Calculated properties

Within RPBE//rev-vdW-DF2, the reaction CH3NH* → CH3* + NH* on Si-terminated NbSi2(10-12) (remark: not checked against measurements; the surface itself rearranges) is found to have a reaction energy at infinite separation of the adsorbed species of -0.53 eV.

The etch step HCl(g) → Cl (on 2 Ru) + H (on 2 Ru) (HCl breaking its H-Cl bond) on clean (110) surface of RuAl (surface area of 1.00 nm² per cell) was studied in r2SCAN+rVV10 (remark: not checked against measurements; a state may be no true minimum; r2SCAN+rVV10's magnetism here may be an artefact), where its reaction energy from the separated reactants to the product equals -2.31 eV.

The reaction Hf(NMe2)4 → Hf(NMe2)3* + NMe2* (Hf(NMe2)4 = tetrakis(dimethylamido)hafnium) at a full inhibitor layer of chlorotrimethylsilane (bound by SiMe3Cl → SiC3H8Cl* + ½ H2; 1.9 per nm²) on bare Ru(0001) (1.57 nm² cell) was studied in r2SCAN+rVV10 (remark: not checked against measurements; other bonds change too; the inhibitors move aside, over an unknown barrier), where its reaction energy from the separated reactants to the adsorbed products equals -2.34 eV.

Within optB88-vdW//rev-vdW-DF2, the reaction cyclo[CH(SiCl)CHCHCHCH]* → cyclo[CH(Si)CHCHCHCH]* + Cl* on Si/Ti-terminated C54-TiSi2(131) (axes a < b < c) (remark: not checked against measurements) is found to have a reaction energy at infinite separation of the adsorbed species of -1.02 eV.

the reaction SiH3SiH2SiH2* → SiH3SiH2* + SiH2* on Ni-terminated δ-Ni2Si(100) (axes b < a < c) was studied in r2SCAN+rVV10//rev-vdW-DF2 (remark: not checked against measurements; an adsorbate has partly split; a bond is so stretched that an adsorbate may be little more than its pieces), where its reaction energy at infinite separation of the adsorbed species equals -0.39 eV.

the reaction WI* → W* + I* on Si-terminated tetragonal WSi2(112) was studied in r2SCAN+rVV10//rev-vdW-DF2 (remark: this method puts whole depositions too far uphill), where its reaction energy at infinite separation of the adsorbed species equals 1.07 eV.

Within RPBE//r2SCAN+rVV10, the reaction PH3(g) → PH2* + H* (dissociative adsorption) at the two atoms of one dimer (bare Si and bare Si) on clean Si(001)-2×1 having a lone gallium atom in the subsurface position just under the site (A = 2.36 nm² per surface cell) (remark: not checked against measurements) is found to have a reaction energy relative to the separated reactants of -1.71 eV.

Within HSE06-D3(BJ)//r2SCAN+rVV10 with a ωB97M-V cluster correction, the etch step (*Ge)2GeCl2 → the surface without it + GeCl2(g) (GeCl2 leaving; once the site has reacted with 1 HCl) on (2×1)-reconstructed Ge(100) carrying one Cl on every dimer atom (surface area of 1.28 nm² per cell) (remark: r2SCAN+rVV10 missed its lab check on desorption; includes the strain of a crowded layer) is found to have a ΔEr for forming the separated products of 2.09 eV and a desorption energy of the volatile product of 0.71 eV.

Within rev-vdW-DF2, the reaction CNH2* → NH2* + C* on Si-terminated tetragonal MoSi2(112) (remark: not checked against measurements; the surface itself rearranges) is found to have a reaction energy at infinite separation of the adsorbed species of -0.27 eV.

Within r2SCAN+rVV10//rev-vdW-DF2, the H-transfer step from adsorbed CH₃ to the Ni(111) surface, CH₃* → CH₂* + H* (remark: not checked against measurements) is found to have a reaction energy at infinite separation of the adsorbed species of 0.12 eV.

the H-transfer step from adsorbed BHN(CH₃)₂ to the W(110) surface, BHN(CH₃)₂* → BN(CH₃)₂* + H* was studied in RPBE//rev-vdW-DF2 (remark: not checked against measurements), where its reaction energy at infinite separation of the adsorbed species equals -0.12 eV.

The reaction O-H* + HfCp(NMe2)3 → O-Hf(C5H5)(NMe2)2* + HNMe2 (HfCp(NMe2)3 = (cyclopentadienyl)tris(dimethylamido)hafnium) at a full inhibitor layer of methanethiol (bound by MeSH + OH* → CH3S* + H2O; 3.3 per nm²), less one molecule per cell, on amorphous HfO₂ film surface with an areal OH density of 6.7/nm² (A = 1.19 nm² per cell) was studied in rev-vdW-DF2//r2SCAN+rVV10 (remark: not checked against measurements; a spectator ligand has slipped on or left its metal; one patch of a glass that a learned potential made), where its reaction energy from the separated reactants to the adsorbed products equals -1.11 eV.